PbSi23Se48 (C2) / rev-vdW-DF2 / enthalpy of formation -0.35 eV per atom
monoclinic Sn3MnGe8Te12 (Cm, monoclinic) / r2SCAN+rVV10 / mass per unit volume 6.14 g/cm³ / decomposition energy (negative if stable) 51 meV atom⁻¹ / cohesion energy 3.30 eV per atom / total DOS at the Fermi energy 0.00 per eV per atom
trigonal CdMg4Ca7O12 (P3m1, trigonal) / PBE0 / net magnetization 0.00 Bohr magnetons per atom
trigonal Pt2Ir(01-11) surface (P-3m1, trigonal) / r2SCAN / surface energy per unit area 1.84 J/m^2
orthorhombic GaZn3Zr2(100) surface (Fmmm, orthorhombic) / r2SCAN / surface energy per unit area 1.79 J/m^2
ζ-Ti4N3 / r2SCAN / surface energy of the most stable facet and termination in the N-rich limit 1.72 J/m^2
orthorhombic CaBa3Ge2 (Ibam, orthorhombic) / r2SCAN+rVV10 / net magnetization 0.00 Bohr magnetons per atom
monoclinic Rh2Th5(310) surface (C2/c, monoclinic) / r2SCAN / surface energy per unit area 1.29 J/m^2